- MgNi₂Sn₂ (Pmmn): Eliashberg theory (on r2SCAN's linear response, with PBEsol's spin-orbit correction) Sommerfeld coefficient γ (r2SCAN, SOC-corrected where applicable) 5.45 mJ/(mol K²), anisotropic Eliashberg T_c (r2SCAN, with any spin-orbit correction) 0.0 K, λ 0.27, isotropic Eliashberg T_c 0.0 K, λ_ep⟨(ħω)²⟩ in r²SCAN, including any correction for spin–orbit coupling 73 meV², logarithmic average phonon frequency ω_log in r2SCAN, including any spin-orbit correction 13.6 meV
- perovskite LaPdO₃: r2SCAN with the coupling to phonons Sommerfeld coefficient γ (r2SCAN, SOC-corrected where applicable) 7.51 mJ/(mol K²)
- Sc₂ZrN₃ (P-3m1), spin-orbit: if heavy: r2SCAN with the coupling to phonons Sommerfeld coefficient γ (r2SCAN, SOC-corrected where applicable) 3.17 mJ/(mol K²)
- Zr₂ZnIn₃ (I-4m2), spin-orbit: if heavy: r2SCAN with the coupling to phonons Sommerfeld coefficient γ (r2SCAN, SOC-corrected where applicable) 6.37 mJ/(mol K²)
- In₄Se₃S₂ (C2/m): r2SCAN with the coupling to phonons Sommerfeld coefficient γ (r2SCAN, SOC-corrected where applicable) 7.18 mJ/(mol K²)
- In₃Se₄ (Fd-3m): r2SCAN with the coupling to phonons Sommerfeld coefficient γ (r2SCAN, SOC-corrected where applicable) 10.13 mJ/(mol K²)
- RhAs (Pnma): r2SCAN with the coupling to phonons Sommerfeld coefficient γ (r2SCAN, SOC-corrected where applicable) 2.86 mJ/(mol K²)
- PrMo₂Si₂C (P4/mmm): r2SCAN with the coupling to phonons Sommerfeld coefficient γ (r2SCAN, SOC-corrected where applicable) 11.30 mJ/(mol K²)